DFT results

| Formula | Space group | Functional | Result |
|---|---|---|---|
| Pt5Sn2 | P4/mmm, #123 | DFT-r2SCAN | average Bader volume of Pt 18.8 Å³; average Bader volume of Sn 14.4 Å³ |
| KSmP4O12 | C2/c, #15 | DFT-r2SCAN | formation energy -2.66 eV per atom |